Q: What does r2SCAN meta-GGA give for a TaCaN$_{2}$(10$\bar{1}$4) slab (space group R$\bar{3}$m, No. 166)?
A: The work function is 1.86 eV.